DFT results

dysprosium pyrogermanate (Dy2Ge2O7) in C2/m | HSE06, of the electrons alone, at long wavelengths | birefringence 0.042 | refractive index 1.773
Pb3V2O8 in C2 | HSE06, of the electrons alone, at long wavelengths | birefringence 0.135 | refractive index 2.103
wurtzite MgTe in P63mc | HSEsol, of the electrons alone, at long wavelengths | birefringence 0.023 | refractive index 2.244
alumotantite (aluminum tantalate) | r²SCANh, of the electrons alone, at long wavelengths | birefringence 0.099 | refractive index 2.072
Mg2VN3 in Cmc21 | r²SCAN, of the electrons alone, at long wavelengths | birefringence 0.109 | refractive index 2.385
AgCdAlTe3 in I-42d | r²SCAN, of the electrons alone, at long wavelengths | birefringence 0.023 | refractive index 2.751
Li7W5O16 in P1 | HSE06, on the structure from r²SCAN+U+rVV10, of the electrons alone, at long wavelengths | birefringence 0.339 | refractive index 2.202
La3YSc4O12 in Pm | r²SCAN, of the electrons alone, at long wavelengths | birefringence 0.046 | refractive index 2.135
Ba3Mo2O7 in I4/mmm | HSE06, on the structure from r²SCAN+U, of the electrons alone, at long wavelengths | birefringence 0.093 | refractive index 2.432
NdTiTaO6 in Pna21 | r²SCANh, of the electrons alone, at long wavelengths | birefringence 0.122 | refractive index 2.207
gallium(III) telluride (Ga2Te3) in Cc | r²SCAN, of the electrons alone, at long wavelengths | birefringence 0.159 | refractive index 3.104
LiGaS2 in Pna21 | r²SCAN, of the electrons alone, at long wavelengths | birefringence 0.044 | refractive index 2.131
Ca2Ga2O5 in Ima2 | r²SCAN, of the electrons alone, at long wavelengths | birefringence 0.026 | refractive index 1.902
In2SiO5 in Pnnm | PBE0, of the electrons alone, at long wavelengths | birefringence 0.034 | refractive index 1.729
Ca5Se4S in I-4m2 | HSEsol, of the electrons alone, at long wavelengths | birefringence 0.035 | refractive index 2.084
bismuth metasilicate (Bi2SiO5) in Cmc21 | r²SCAN, of the electrons alone, at long wavelengths | birefringence 0.143 | refractive index 2.146
n = 3 Ruddlesden–Popper Sr4Ti3O10 | r²SCAN, of the electrons alone, at long wavelengths | birefringence 0.037 | refractive index 2.256
Gd2ZrO5 in C2/c | HSE06, on the structure from r²SCAN+U, of the electrons alone, at long wavelengths | birefringence 0.064 | refractive index 2.017
Sr2Ti6O11N2 in C2/m | r²SCANh, of the electrons alone, at long wavelengths | birefringence 0.276 | refractive index 2.310
Y9Al5S21 in R3 | r²SCAN, of the electrons alone, at long wavelengths | birefringence 0.018 | refractive index 2.491
Sr4CaO5 in R-3m | PBE0, of the electrons alone, at long wavelengths | birefringence 0.000 | refractive index 1.833
LiHgPO4 in P-421m | r²SCANh, of the electrons alone, at long wavelengths | birefringence 0.139 | refractive index 1.776
K2Sn2O3 in I213 | HSEsol, of the electrons alone, at long wavelengths | birefringence 0.000 | refractive index 2.119
weberite-type Na2Te2O7 | r²SCANh, of the electrons alone, at long wavelengths | birefringence 0.057 | refractive index 1.821
YCr(BO3)2 in R-3 | HSE06, on the structure from r²SCAN+U, of the electrons alone, at long wavelengths | birefringence 0.105 | refractive index 1.867
Ga2Al4O9 in P-3c1 | r²SCANh, of the electrons alone, at long wavelengths | birefringence 0.015 | refractive index 1.805
Tl4Ca3O9 in Cm | r²SCAN0, of the electrons alone, at long wavelengths | birefringence 0.030 | refractive index 2.113
wurtz-stannite Li2CdSnS4 | r²SCAN, of the electrons alone, at long wavelengths | birefringence 0.089 | refractive index 2.149
TiGe2O6 in P42/mnm | r²SCANh, of the electrons alone, at long wavelengths | birefringence 0.147 | refractive index 2.155
FeZrSbO6 in P312 | HSE06, on the structure from r²SCAN, of the electrons alone, at long wavelengths | birefringence 0.082 | refractive index 2.122
SrHfGeO5 in C2/c | PBE0, of the electrons alone, at long wavelengths | birefringence 0.056 | refractive index 1.822
Cu2ZnSiSe3S in Cm | r²SCANh, of the electrons alone, at long wavelengths | birefringence 0.097 | refractive index 2.653